Formula; Case; Method; Remark; A_iso(²⁹Si) [MHz]; ²⁹Si anisotropic hyperfine parameter b (with A∥ = a + 2b) [MHz]
4H-carborundum; Sc-O pair (Sc_{Si}–O_{i}), 4H polytype, charge 0, spin 1/2, on the quasi-cubic site of Si, about Cs symmetry, nucleus: Si with 4 C at 1.83 to 1.88 Å, 1.83 Å from the atom with the most spin, mean of 2 alike; PBEsol on HSE06 geometries; the isotropic part lacks core polarization; 18.7; -0.58